Simulation summary

compound; system; functional; length of its Si-Si bond to the surface (before the kick) [Å]; mean Si-F bond length within the group (before the kick) [Å]; net Bader charge on the group before the kick [e]
(111) face of silicon with every top atom singly terminated by hydrogen and a subsequent HF loading of 2.6 nm⁻²; recoil ejection of SiF3 from the surface, center-of-mass impulse on SiF3 along the outward normal, with its Si atom 0.65 Å below the highest atom and 1 Si-Si bond to the substrate, cell area 1.15 nm², T = 0 K; r2SCAN; 2.32; 1.59; -0.44